Task: estimate the r²SCAN+rVV10 result for NiSbTe (#156).
Answer: calculated bandgap energy 0.00 eV

Q: What does r²SCAN give for TaSbO<sub>4</sub> (#9)?
A: The formation energy per atom is -2.42 eV atom⁻¹.

Q: What does PBEsol, harmonic give for Ca<sub>2</sub>NiFeO<sub>6</sub> (#148)?
A: The softest optical mode frequency at q = 0 in GGA-PBEsol (negative if unstable) is 50 cm⁻¹, the PBEsol wavenumber of the highest mode at q = 0 with no LO-TO correction is 660 cm⁻¹, the lowest phonon frequency at cell-doubling q-points (PBEsol, negative if imaginary) is 68 cm⁻¹, the most negative phonon frequency (PBEsol, 0 if no imaginary modes) is 0 cm⁻¹, the PBEsol highest phonon frequency ω<sub>max</sub> is 660 cm⁻¹ and the PBEsol mean phonon frequency ⟨ω⟩ is 313 cm⁻¹.

Q: What does r²SCAN give for Mg<sub>4</sub>Pt<sub>3</sub>Sb<sub>4</sub> (#215)?
A: The signed distance to the hull of all other phases (positive above) is 44 meV atom⁻¹ and the D(E<sub>F</sub>) is 0.34 per eV per atom.

Q: What does a learned potential, harmonic, on a structure that the potential relaxed and DFT didn't give for NiIr<sub>2</sub>Be<sub>3</sub> (#63) (element: Ni)?
A: The MLIP-predicted lowest ω<sub>opt</sub>(Γ) (< 0 if imaginary) is 98 cm⁻¹, the maximum phonon frequency at Γ from a machine-learned interatomic potential (no NAC) is 541 cm⁻¹, the phonon ω<sub>min</sub> over cell-doubling q (ML potential, < 0 if imaginary) is 75 cm⁻¹, the MLIP minimum phonon frequency ω<sub>min</sub> (negative if imaginary, otherwise 0) is 0 cm⁻¹, the MLIP maximum phonon frequency is 551 cm⁻¹ and the average vibrational frequency calculated with a machine-learned force field is 313 cm⁻¹.

Task: estimate the at 1064 nm, r²SCAN carried to HSE06's gap by Miller's rule result for CaPbTi<sub>2</sub>O<sub>6</sub> (#146) (wavelength: 1064).
Answer: maximum phase-matched d<sub>eff</sub> at 1064 nm 6.07 pm/V, nonlinear optical figure of merit d²/n³ for phase matching at 1064 nm 2.70 pm²/V², Kurtz–Perry effective NLO coefficient d<sub>KP</sub> at a fundamental wavelength of 1064 nm 11.43 pm/V and maximum second-order NLO coefficient d with the second harmonic co-polarized with the 1064 nm pump 20.46 pm/V

Task: estimate the r²SCAN result for Ti2Rh (I4/mmm).
Answer: density 7.23 g/cm^3, signed distance to the hull of all other phases (positive above) -47 meV atom⁻¹, atomization energy per atom 5.60 eV atom⁻¹ and D(E<sub>F</sub>) 0.40 per eV per atom
In experiments on Ti2Rh (phase not stated), the density is 6.76 g/cm³.

Q: What does r²SCAN give for Heusler ScPd<sub>2</sub>Al (#225)?
A: The density is 7.41 g/cm^3, the signed distance to the hull of all other phases (positive above) is -34 meV atom⁻¹, the atomization energy per atom is 4.92 eV atom⁻¹ and the D(E<sub>F</sub>) is 0.46 per eV per atom.

Q: What does r²SCAN+rVV10 with independent particles and HSE06's gap give for Cs2TeSe2 (Imm2) (gap: HSE06, wavelength: 589, thickness: 500)?
A: The IPA optical dielectric constant is 6.45.

Q: What does r²SCAN give for TlPSe2S (Immm, #71)?
A: The static dielectric constant ε<sub>0</sub> is 21.5.

Q: What does r²SCAN give for NH<sub>4</sub>GaF<sub>4</sub> (#120)?
A: The V/N is 8.7 Å³/atom.

Q: What does anisotropic Eliashberg theory in r²SCAN give for Ru<sub>2</sub>BeSi (#225)?
A: The T<sub>c</sub> (anisotropic Eliashberg, r2SCAN) is 1.2 K.

Task: estimate the r²SCAN result for MgIr<sub>2</sub>Al (#225).
Answer: rigidity modulus 120 GPa and tensile modulus 302 GPa

Q: What does HSE06 give for Li<sub>3</sub>H(OH)<sub>2</sub> (#11)?
A: The calculated bandgap energy is 5.22 eV.

Q: What does a learned potential, harmonic, on a structure that the potential relaxed and DFT didn't give for CaRhBeSi<sub>2</sub> (#129) (element: Be)?
A: The MLIP-predicted lowest ω<sub>opt</sub>(Γ) (< 0 if imaginary) is -90 cm⁻¹, the maximum phonon frequency at Γ from a machine-learned interatomic potential (no NAC) is 497 cm⁻¹, the phonon ω<sub>min</sub> over cell-doubling q (ML potential, < 0 if imaginary) is -93 cm⁻¹, the MLIP minimum phonon frequency ω<sub>min</sub> (negative if imaginary, otherwise 0) is -93 cm⁻¹ and the MLIP maximum phonon frequency is 497 cm⁻¹.

Q: What does r²SCAN+rVV10 with independent particles and r²SCAN+rVV10's gap, where absorption reaches 1 per μm give for ordered Ga<sub>0.5</sub>Al<sub>0.5</sub>Sb (#156)?
A: The optical absorption edge taken at α = 1 μm⁻¹ is 0.85 eV.

Q: What does r²SCAN give for Li<sub>2</sub>MgGa<sub>3</sub> (#166)?
A: The fraction of incident solar radiation absorbed by a flat surface is 42 %, the negative of the ratio of the real to the imaginary part of the permittivity at 300 nm is 1.54, the R at 300 nm is 76 %, the visible light transmittance of a film 10 nm thick is 12 % and the variation of reflectance R with polarisation at 300 nm is 5 points.

Task: estimate the r²SCAN result for Y<sub>3</sub>Sc<sub>6</sub>Tl<sub>2</sub>PbC<sub>3</sub> (#164).
Answer: magnetization M 0.00 Bohr magnetons per atom

Q: What does r²SCAN, of the electrons alone, at long wavelengths give for LiAl(BF<sub>4</sub>)F<sub>3</sub> (#146)?
A: The birefringence δ is 0.011 and the refractive index is 1.304.

Q: What does r²SCAN give for RbSnF3 (R3c)?
A: The formation energy per atom is -2.66 eV atom⁻¹.

Task: estimate the r²SCAN+rVV10 result for MgSb<sub>2</sub>Te<sub>3</sub>I<sub>2</sub> (#164).
Answer: V/N 34.1 Å³/atom

Q: What does r²SCAN give for OsSi<sub>2</sub> (#12)?
A: The density is 9.65 g/cm^3, the signed distance to the hull of all other phases (positive above) is 72 meV atom⁻¹ and the atomization energy per atom is 6.23 eV atom⁻¹.
Experiment gives OsSi2 (orthorhombic, Cmce) a density of 9.66 g/cm³.

Q: What does r²SCAN+rVV10 give for Sn<sub>2</sub>Sb<sub>2</sub>Te<sub>5</sub> (#164)?
A: The magnetization M is 0.00 Bohr magnetons per atom.

Task: estimate the Boltzmann equation in r²SCAN+U result for LiInMo<sub>3</sub>O<sub>8</sub> (#156).
Answer: isotropically averaged lattice contribution to the thermal conductivity at 300 K (DFT+U, r2SCAN functional) 15.85 W/(m K), off-diagonal share of the phonon thermal conductivity at 300 K in an r2SCAN+U BTE calculation 2 %, minimum over directions of the lattice thermal conductivity κ<sub>l</sub> at 300 K from Boltzmann transport using r2SCAN with a Hubbard U correction 10.37 W/(m K), lattice thermal conductivity anisotropy κ<sub>max</sub>/κ<sub>min</sub> at 300 K (r2SCAN+U, BTE) 1.79 and mean phonon Γ/ω (r2SCAN+U, 300 K) 0.8 %